crystal; space group; system; functional; result; measured
trigonal GeSi2C2Sn; P3m1, #156; (11-20) slab, 5.2 Å slab; DFT-PBE; ionization potential 4.4 eV; -
cubic cobalt; Fm-3m, #225; (1 1 1) slab, 8.1 Å slab; DFT-PBEsol; work function 5.1 eV; Co (fcc, Fm-3m): work function = 5 eV
cubic indium nitride; F-43m, #216; (1 1 0) slab, 8.8 Å slab; DFT-r2SCAN; "mean distance to the nearest neighbour 2.121 Å; distance between the film's outermost nuclei 7.158 Å; shortest distance between two atoms 2.063 Å"; -
rhombohedral ordered InTe0.5Se0.5; R3m, #160; sheet, 2L; DFT (LDA); theoretical band gap 0.6 eV; -